According to r2SCAN+rVV10, tricarbonyl(trimethylenemethane)ruthenium adsorbed on a full inhibitor layer of aniline (bound by aniline → C6H6N* + H*; 2.7 per nm²) on bare amorphous Al2O3 (1.11 nm² cell) (remark: one patch of a glass that a learned potential made) has a shortest distance from the molecule's H to an inhibitor's H of 1.99 Å, a height of the precursor's Ru above the undisturbed layer's top heavy atom of -0.4 Å and a net Bader charge of the adsorbed molecule of -0.04 e.

According to r2SCAN+rVV10, dimethylbis(methylcyclopentadienyl)hafnium adsorbed on a full inhibitor layer of acetic acid (bound by AcOH → C2H3O2* + ½ H2; 7.4 per nm²) on bare W(110) surface (in-plane cell area 1.48 nm²) has a shortest distance from the molecule's H to an inhibitor's H of 2.20 Å, a height of the precursor's Hf above the undisturbed layer's top heavy atom of 4.5 Å and a net Bader charge of the adsorbed molecule of 0.01 e.

According to r2SCAN+rVV10, tricarbonyl(cycloheptatriene)molybdenum adsorbed on a full inhibitor layer of pyridine (bound by pyridine → C5H4N* + ½ H2; 4.5 per nm²), less one molecule per cell, on bare TiN(100) (1.78 nm² cell) (remark: its electronic state is in doubt) has a shortest distance from the molecule's H to an inhibitor's H of 2.11 Å, a height of the precursor's Mo above the undisturbed layer's top heavy atom of 3.1 Å and a net Bader charge of the adsorbed molecule of -0.28 e.

At the r2SCAN+rVV10 level, tricarbonyl(trimethylenemethane)ruthenium adsorbed on a full inhibitor layer of butanethiol (bound by BuSH → C4H9S* + H*; 4.4 per nm²) on bare NiSi(010) slab cut from the Pnma cell with b as its shortest edge (in-plane cell area 1.13 nm²) (remark: the slab has a lower form) shows a shortest distance from the molecule's H to an inhibitor's H of 2.24 Å, a height of the precursor's Ru above the undisturbed layer's top heavy atom of 1.4 Å and a net Bader charge of the adsorbed molecule of -0.02 e.